First-principles data

According to r²SCAN, GaFe5 in #65 has a magnetization M of 2.19 μB per atom. At the r²SCAN level, LuO in #164 shows an atomic volume of 17.3 A^3/atom.